HfZrO4 (Pc), W on Hf's site next to a vacancy of Zr, polar orthorhombic phase, Hf and Zr in alternate (001) planes, charge -1, spin 1/2, about C1 symmetry
functional: r²SCAN on HSE06 geometries
remark: this charge is never the stable one
summed spin population Σρ(Hf): 0.00 electrons
summed spin population Σρ(O): 1.02 electrons
summed spin population Σρ(W): 0.00 electrons
summed spin population Σρ(Zr): -0.02 electrons

the intermediate in the aqueous cleavage of the Al-N bond of AlF2(H2O)-NHAl(OH)2(H2O) (a cluster model of AlN) by H2O2 (keeping its O-O bond), 3 further explicit waters, etchant at 1 mol/L, a path on which the metal first binds the new group; at this point: with the bond whole and a new group other than water on the metal
functional: ωB97M-V/SMD//B3LYP-D4
Wiberg bond index of the Al–N bond to the leaving group: 0.40
IAO partial charge of the central Al: 1.49 e
IAO atomic charge on the departing N atom: -1.05 e